Computed values

Formula & System & Theory & Remark & C 1s BE (vs. E$_{vac}$ of the adsorbate-free surface, one-point calibration to experiment) [eV] \\
\hline
α-cristobalite SiO$_2$ (101) with silanol number α$_{OH}$ = 4.9 nm⁻² (single silanols) & C atom (in C12H31MoN4; bonded to 3 H and C; C-C 1.54 Å; one of 3 alike) of the adsorbed product of the step O-H* + Mo(NtBu)2(NMe2)2 → O-Mo(NtBu)(NHtBu)(NMe2)2*, surface coverage 0.61 nm⁻² & r2SCAN ΔSCF on r2SCAN+rVV10 geometries & its lab check passed, but had no case like this; the product may have lower forms & 290.76 \\